According to DFT-r2SCAN, a (0001) slab of Ba₂PdSi (R3m, #160) has a γ_surf of 0.2 J m⁻². At the DFT-r2SCAN level, a (301) slab of Li₁₆O₇(O₂) (I4/mmm, #139) shows a γ_surf of 0.7 J m⁻². At the DFT-PBEsol level, a (100) slab of Zr₆CuAu₂ (Fmmm, #69) shows a γ_surf of 1.9 J m⁻². According to DFT-r2SCAN, a (011) slab of In₂TeO₅ (Pnma, #62) (remark: perhaps lowered by a distortion) has a γ_surf of 0.6 J m⁻². According to DFT-r2SCAN, a (0001) slab of Sc₃ZrN (R3̄m, #166) has a γ_surf of 1.3 J m⁻². At the DFT-r2SCAN level, a (0001) slab of BeMoN₂ (P6₃mc, #186) (remark: may be polar) shows a γ_surf of 2.7 J m⁻². According to DFT-r2SCAN, a (100) slab of CaSc₂Te₄ (Pnma, #62) has a γ_surf of 0.3 J m⁻². According to r²SCAN+U, the (011) surface of Mn15Si17O48 (P1) (remark: may be polar) has a γ_surf of 1.0 J m⁻². According to DFT-r2SCAN, the (100) surface of Cu2GeSe2S (Imm2) has a γ_surf of 0.4 J m⁻². At the DFT-r2SCAN level, a (112̄6) slab of AgPaO₃ (R3̄c, #167) shows a γ_surf of 1.1 J m⁻². According to DFT-r2SCAN, a (110) slab of ordered In₀.₂₅Al₀.₇₅P (I4̄2m, #121) has a γ_surf of 1.0 J m⁻². According to DFT-r2SCAN, the (001) surface of Ta2W2Co2PbSn (Pmma) has a γ_surf of 0.1 J m⁻². According to DFT-r2SCAN, a (100) slab of Hf₃NiPt₂ (Cmcm, #63) (ISPIN = 1) has a γ_surf of 2.1 J m⁻². According to DFT-r2SCAN, the (100) surface of TaNi2Ru (P4/mmm) has a γ_surf of 3.0 J m⁻². At the DFT-r2SCAN level, a (101̄0) slab of NiAs-type MoN shows a γ_surf of 2.0 J m⁻². According to DFT-r2SCAN, a (110) slab of Sc₂InGa₂ (P4/mbm, #127) has a γ_surf of 1.3 J m⁻². At the DFT-r2SCAN level, a (010) slab of La₂RuVO₆ (P2₁/c, #14) shows a γ_surf of 1.3 J m⁻². According to DFT-r2SCAN, a (011̄8) slab of Ti₃VO₆ (R3̄, #148) has a γ_surf of 1.5 J m⁻². According to DFT-r2SCAN, the (010) surface of Cu6Au3Ge (P21/m) has a γ_surf of 1.0 J m⁻². According to DFT-r2SCAN, a (111̄) slab of WAl₄ (Cm, #8) has a γ_surf of 1.6 J m⁻². According to r²SCAN+U, the (011) surface of Y2FeSbO7 (Imma) (remark: may be polar) has a γ_surf of 1.3 J m⁻². At the DFT-r2SCAN level, a (011) slab of ZnAl₂As₂Te (C222₁, #20) shows a γ_surf of 0.7 J m⁻². At the DFT-r2SCAN level, the (0001) surface of ScNi3Cu2 (R3m) (no spin) shows a γ_surf of 2.0 J m⁻². At the r²SCAN+rVV10 level, a (010) slab of Ag₃AsSe₄ (Pmn2₁, #31) shows a γ_surf of 0.3 J m⁻². According to DFT-r2SCAN, a (001) slab of orthorhombic perovskite KHgF₃ has a γ_surf of 0.3 J m⁻². According to r²SCAN+U, the (102) surface of Be2NiAl2GeO8 (Pmc21) has a γ_surf of 1.8 J m⁻². According to DFT-r2SCAN, a (011̄3) slab of BeSi₂C₂ (P3m1, #156) has a γ_surf of 1.9 J m⁻². At the DFT-PBEsol level, a (202̄1) slab of ScNbN₂ (P6₃/mmc, #194) shows a γ_surf of 2.6 J m⁻². At the DFT-r2SCAN level, a (110) slab of ZnBeSiO₄ (I4̄, #82) shows a γ_surf of 1.6 J m⁻². At the r²SCAN+rVV10 level, a (0001) slab of RbSbO₃ (R3̄, #148) shows a γ_surf of 0.3 J m⁻². At the r²SCAN+D4 level, a (201) slab of SbSeBr (Pnma, #62) shows a γ_surf of 0.2 J m⁻². According to r²SCAN+rVV10, a (111) slab of D022 VAl₃ has a γ_surf of 2.1 J m⁻².